Simulation summary

| formula | symmetry | functional | lattice constant a [Å] | lattice constant b [Å] | lattice constant c [Å] | density [g/cm³] | mean distance to the nearest neighbour [Å] | β of the conventional cell [°] |
|---|---|---|---|---|---|---|---|---|
| monoclinic ZrTi$_{3}$Si$_{4}$ | Pm | PBE | 5.100 | 3.689 | 6.673 | 4.592 | 2.520 | 90.59 |